Computed values

Compound; Functional; Remark; Assured m*_DOS,e (HSE06) [m_e]; HSE06 minimum same-k energy spacing from the lowest conduction band to the next near the conduction band minimum (up to 5 eV) [eV]
tetragonal double perovskite Ba2HoTaO6; DFT-HSE06; without spin-orbit coupling; 1.83; 0.00